First-principles data

At the r2SCAN meta-GGA level, a neutral Ca antisite on the Bi site in BiCaBaBr (R-3m) (32-atom supercell) shows a mean outward relaxation of the nearest neighbours around the defect of 0.062 Å and a largest atomic shift in the host crystal of 0.642 Å.